Simulation summary

r²SCAN-D4//ωB97X-D3(BJ) predicts that electron-impact ion-pair formation from gas-phase MoFCl₃ giving MoCl₃⁺ and F⁻ (remark: not checked against measurements) has a thermochemical threshold at 0 K of 10.35 eV.